Simulation summary

At the DFT-HSE06 level, monoclinic Al3Ga3S6TeSe2 [Cm, no. 8] shows a ΔH_mix relative to AlGaS2Se (Cm) and AlGaS2Te (Cm) of 0.992 meV atom⁻¹.